First-principles data

SevenNet-l3i5 (machine-learned potential) run on TlGaF6 (R-3, no. 148), using the InGaF6 cell parameters finished: B0 = 32 GPa
PET-MAD-S 1.6 (machine-learned potential) run on ZnSiSe (P3m1, no. 156) finished: B0 = 66 GPa
HSE06 run on Be3ZnSTe3 (R3m, no. 160) finished: B0 = 63 GPa
PET-OMat-S (machine-learned potential) run on YTlSeTe (P-6m2, no. 187) finished: B0 = 34 GPa